At the SCAN level, the W_I defect in lithium iodate (P3, No. 143) (1 in every 6 substituted) shows a total magnetic moment per cell of 1 μ_B and a maximum atom-resolved spin moment of 0.206 μ_B. According to LAK, the neutral Si_Fe defect in ε-iron monosilicide (P2_13, No. 198) (supercell size: 32 atoms) (remark: doubtful: the moment doesn't fit the electron count, so bands are partly filled on this k-mesh) has a total magnetic moment per cell of 10.6 μ_B and a maximum atom-resolved spin moment of 1.579 μ_B. At the rSCAN level, a neutral Bi vacancy in Na3BiSe4 (I-43m) (32-atom cell) (remark: doubtful) shows a total magnetic moment per cell of 0.000 μ_B and a maximum atom-resolved spin moment of 0.000 μ_B. According to rev-vdW-DF2, the As_Te defect (site 2 of 3) in ordered W0.5Mo0.5Se0.5Te1.5 (P3m1, No. 156) (1 in every 12 substituted) (remark: doubtful) has a total magnetic moment per cell of 0.333 μ_B and a maximum atom-resolved spin moment of 0.046 μ_B. At the DFT (PBEsol) level, the neutral V_H defect in Sr2H2ClBr (P4mm, No. 99) (supercell size: 24 atoms) shows a total magnetic moment per cell of 1 μ_B and a maximum atom-resolved spin moment of 0.041 μ_B. At the PBE+D3 level, the Bi_Si defect (site 1 of 2) in ordered Ge0.25Si0.75O2 (Immm, No. 71) (1 in every 9 substituted) (remark: doubtful) shows a total magnetic moment per cell of 0.332 μ_B and a maximum atom-resolved spin moment of 0.080 μ_B. At the RPBE+D3 level, the neutral V_Sb defect in ordered GaSb0.25As0.75 (P3m1, No. 156) (supercell size: 32 atoms) (remark: doubtful) shows a total magnetic moment per cell of 0.176 μ_B and a maximum atom-resolved spin moment of 0.016 μ_B. According to DFT (PBEsol), the neutral V_Ga defect (6-fold site) in ordered In0.5GaAl0.5O3 (Cm, No. 8) (supercell size: 30 atoms) has a total magnetic moment per cell of 3 μ_B and a maximum atom-resolved spin moment of 0.534 μ_B. At the revPBE level, the Sb_Se defect in MoSSe (P-6m2, No. 187) (+2% biaxial strain in the (0001) plane, 1/8 doping) (remark: doubtful: the moment doesn't fit the electron count, so bands are partly filled on this k-mesh) shows a total magnetic moment per cell of 0.754 μ_B and a maximum atom-resolved spin moment of 0.131 μ_B. At the DFT (PBEsol) level, the neutral V_Cs defect in Cs2LiGaF6 (P-3m1, No. 164) (supercell size: 30 atoms) shows a total magnetic moment per cell of 1 μ_B and a maximum atom-resolved spin moment of 0.061 μ_B. According to rSCAN, the Sb_Si defect in ordered Ge0.5Si0.5O2 (I-4, No. 82) (1 in every 5 substituted) has a total magnetic moment per cell of 1 μ_B and a maximum atom-resolved spin moment of 0.189 μ_B. According to vdW-DF, a neutral P-on-S antisite (site 2 of 3) in AsPS3 (P21/c) (40-atom cell) has a total magnetic moment per cell of 1 μ_B and a maximum atom-resolved spin moment of 0.488 μ_B.